{"compound": "VTeSe4", "space_group": "C2/m", "method": "r2SCAN+rVV10", "D(EF) [per eV per atom]": 0.18}
{"compound": "MAX-phase SnHf2N", "method": "r2SCAN meta-GGA", "D(EF) [per eV per atom]": 0.37}